DFT results

Calculations on an O atom (bonded to 2 In and 2 Zn; 2.73 Å from the defect) at an O vacancy holding two H (charge +2; as one H on metal and a hydroxyl; the missing O was bonded to 1 In and 3 Zn; nearest metals Zn at 1.9 Å, In at 1.9 Å, Zn at 2.0 Å, Zn at 3.1 Å and Zn at 3.2 Å) in low-density non-crystalline InGaZnO₄ (mass density 4.75 g/cm³) with r2SCAN meta-GGA (remark: not checked against measurements; a learned potential made the glass; without the cell's charged background, about 0.2 eV higher per unit of positive charge; with the core hole its sign may differ) yield an O 1s BE shift (initial state only) vs. mean O BE of the defect-free film of 0.35 eV and an initial-state contribution to the O 1s binding energy shift, referenced to the same atom with no defect present of 0.38 eV.